Au2C3SeS2 (#2) by PET-OMAD-S (machine-learned potential) -> E_form 0.17 eV/atom
Cs2Ga2AsPO (#8) by SevenNet-l3i5 (machine-learned potential) -> E_form -0.79 eV/atom
SiO2 (#14) by GGA-PBEsol -> E_form -2.84 eV/atom [expt.: SiO2 (low quartz (α-quartz), P3121): formation enthalpy = -910.9 kJ/mol, or -3.147 eV/atom (298 K)]
HfS2Br2 (#12), atomically thin sheet, 1-layer-thick film by LDA (remark: doubtful: it includes the strain energy of another functional's geometry) -> E_form -1.40 eV/atom